Task: estimate the DFT (r2SCAN) result for WCo3Al2 (P4/mmm).
Answer: cell parameter a 2.741 Å, cell length c 9.362 Å, ρ 9.784 g/cm3 and average nearest-neighbor distance ⟨dNN⟩ 2.458 Å

Task: estimate the EAM (force field) result for FeNi₉Cu₂ (P4/mmm).
Answer: mean atomic volume 11.1 Å^3/atom

Task: estimate the DFT (r2SCAN) result for InAlS₂ (Cm).
Answer: calculated energy band gap 0.96 eV

Q: What does hybrid DFT (HSE06) give for BaIn₄Bi₂ (C2/m)?
A: The calculated energy band gap is 0.00 eV.

Q: What does r2SCAN+D3(BJ) give for beta-TeO₂ (at a pressure of 8 GPa) (remark: doubtful: it relaxed to a cell whose proportions differ from the given one's by over 8%)?
A: The directional harmonic mean hole mass ⟨1/mh*⟩⁻¹ is 0.859 m_e.

Q: What does HLE17 give for AlOBr (Pmmn)?
A: The directional harmonic mean hole mass ⟨1/mh*⟩⁻¹ is 1.381 m_e.

Q: What does DFT (PBEsol) give for CoGaB₂O₆ (R3̄) (spin-unpolarized)?
A: The E − E(FM start) is -822.1 meV per Co atom.

Q: What does CHGNet 0.3.0 (machine-learned potential) give for Ge₇C (P4̄3m) ((111)-plane biaxial strain: +0.8%)?
A: The mean atomic volume is 20.3 Å^3/atom.

Q: What does hybrid DFT (HSE06) give for La₂CdO₄ (Cmce)?
A: The strong-absorption edge at α = 10 × 10⁴ cm⁻¹ is 5.321 eV, the R(589 nm) is 13.23 %, the refractive index at 589 nm is 2.143, the optical constant k at λ = 589 nm is 0.000, the refractive index at 193 nm is 3.057 and the optical constant k at λ = 193 nm is 0.845.

Q: What does PET-OMat-S (machine-learned potential) give for Pb4Sn3Se2Te5 (R3m)?
A: The heat of formation is -0.40 eV atom⁻¹.

Task: estimate the DFT (PBEsol) result for MnPd₂Al₄ (R3̄m).
Answer: density of states within about 0.2 eV of the Fermi energy 0.621 states/eV per atom, degree of spin polarisation around EF -65.38 %, maximum atom-resolved spin moment 1.970 μB, magnetocrystalline anisotropy energy E_MCA (positive favors an easy axis) -0.025 meV/atom, uniaxial magnetocrystalline anisotropy constant Ku (positive for easy axis) -0.275 MJ/m³ and μ_orb of the most magnetic element 0.043 μB

Task: estimate the hybrid DFT (HSE06) result for RbKCu2C4 (P-4m2) (at 6 GPa).
Answer: calculated energy band gap 2.30 eV